First-principles data

Sr4Al2InPbBi8 [Pmm2, No. 25] / TM (remark: doubtful: it includes the strain energy of another functional's geometry) / ΔE_mix vs. Pmma Sr2AlInBi4 and Pmma Sr2AlPbBi4: -2.013 meV per atom